| compound | symmetry | theory | result |
|---|---|---|---|
| Ta3W2Mo3 | Immm, no. 71 | r2SCAN | CIELAB lightness L* 79; CIELAB red-green coordinate a* 2; b* coordinate in CIELAB colour space 3; CIELAB chroma C* 3 |
| Cs2UTe3O12 | R-3m, no. 166 | r2SCAN | local magnetic moment on U 0.94 Bohr magnetons |
| LaCu3Mn4O12 | Im-3 | r²SCAN+U | minimum Mn–O interatomic distance 1.93 Å; minimum Cu–O interatomic distance 1.97 Å; minimum La–O interatomic distance 2.58 Å |
| Mg2Pd2Au | C2/m, no. 12 | r2SCAN | CIELAB lightness L* 81; CIELAB red-green coordinate a* 3; b* coordinate in CIELAB colour space 9; CIELAB chroma C* 10 |